{"formula": "SiH4 on NH2/OH/NH-terminated amorphous Si2N2O (1.7/3.4/3.4 groups per nm²)", "case": "molecular adsorption, coverage 0.85 nm⁻²", "xc": "r²SCAN+rVV10", "remark": "one small patch, and a learned potential made the glass; the surface is metastable, as it has a lower form", "min. nonbonded d(H···H), adsorbate-surface [Å]": 2.20, "largest change in Si-H bond length on adsorption [Å]": 0.004}
{"formula": "B2H6 adsorbed on the β-Si3N4(0001) surface bearing 6.0 F and 6.0 NH groups per nm²", "case": "molecular adsorption, coverage 0.67 nm⁻²", "xc": "r²SCAN+rVV10", "min. nonbonded d(H···H), adsorbate-surface [Å]": 2.22, "largest change in B-H bond length on adsorption [Å]": 0.005}
{"formula": "Zr(NEtMe)4 adsorbed on Si(110), with one H on each top Si atom", "case": "molecular adsorption, coverage 0.60 nm⁻²", "xc": "r²SCAN+rVV10", "min. nonbonded d(H···H), adsorbate-surface [Å]": 2.17, "largest change in Zr-N bond length on adsorption [Å]": -0.017}
{"formula": "H2 adsorbed on hydroxylated rutile SnO2(110), with 4.7 terminal OH and 4.7 bridging OH per nm²", "case": "molecular adsorption, coverage 0.78 nm⁻²", "xc": "r²SCAN+rVV10", "min. nonbonded d(H···H), adsorbate-surface [Å]": 2.32, "largest H-H bond length change, adsorbed minus free molecule [Å]": 0.003}